Task: estimate the MN12-SX result for rhombohedral Ta₂WB₆ (R-3m).
Answer: calculated energy gap 0.00 eV